DFT results

| Formula | Space group | Functional | Lightness (L*) | CIE 1976 a* coordinate | CIELAB b* | Chroma (C*ab) |
|---|---|---|---|---|---|---|
| AuCu3-type GdSn₃ | - | r2SCAN | 87 | -1 | 1 | 2 |
| Sr2InAl3 | Cm | r2SCAN | 82 | -3 | 0.00 | 3 |